DFT results

At the EAM (force field) level, intermetallic ZrTa (#164) (remark: doubtful: it relaxed to a cell whose proportions differ from the given one's by over 8%) shows a volume per atom of 20.6 Å3/atom.
At the GGA-PBEsol level, KMgScN2 (potassium magnesium scandium nitride) (#115) (+1.6% [001] uniaxial strain) shows a unit-cell parameter a of 3.895 Å, a c lattice constant of 6.304 Å, a mass per unit volume of 2.368 g cm⁻³, an avg. NN distance rNN of 2.301 Å, a smallest first-neighbour distance of magnesium of 2.119 Å and a maximum first-shell Mg–neighbour separation r_max of 2.119 Å.
At the PBE0@PBE level, a two-dimensional crystal of PtTe2 (platinum ditelluride) (uniaxial ε = +1.5% along the shortest lattice translation) shows an electron affinity of 3.78 eV.
In the lab, unstrained WSe2 (2H, P63/mmc) shows a smallest direct gap of 1.73 eV. At the DFT-LDA level, 2H-WSe2 (P63/mmc) (+1.2% biaxial strain in the (0001) plane) shows a calculated smallest direct gap of 1.459 eV.
At the HSE06@PBE level, ordered MoS1.75Se0.25 (#6) (under biaxial strain of -3% in the (001) plane) shows a calculated smallest direct gap of 1.581 eV.
According to PBEsol+U, Pr2NiTiO6 (Fm-3m) has a density of states at the Fermi level of 2.015 states/eV per atom, a spin polarization around the Fermi energy of 100 % and a largest on-site spin moment of 2.016 μ_B.
According to GGA-PBE, Sc2AlGaSb4 (P3m1) (remark: doubtful: it includes the strain energy of another functional's geometry) has an enthalpy of formation of -0.24 eV per atom.
At the CHGNet 0.3.0 (machine-learned potential) level, ordered In0.5Ga1.5O3 (#8) (under biaxial strain of -0.8% in the (100) plane) shows a volume per atom of 12.1 Å3/atom.